At the DD-PBE0 on HSE06 geometries level, the calcium–tantalum complex (Ca_{Hf}–Ta_{Hf}) in monoclinic HfO2 (P2_1/c, no. 14) (charge -2, spin 1/2, about C1 symmetry, nucleus: O with 3 Hf at 2.09 to 2.29 Å and 1 Ta at 2.26 Å, 2.26 Å from the atom with the most spin) shows an isotropic ¹⁷O hyperfine coupling a of -0.04 MHz, an axial ¹⁷O hyperfine coupling b (A∥ = a + 2b) of -3.84 MHz, a quadrupole coupling eQVzz/h of ¹⁷O of -1.07 MHz and a net spin on the atom (in its Voronoi cell) of 0.041 electrons.